First-principles data

- SnPt2S4Se2 [P3m1, trigonal], +1.5% strain applied along the [1-100] axis: HSE06+D3(BJ) (remark: without LO-TO splitting) top zone-centre optical mode 353 cm⁻¹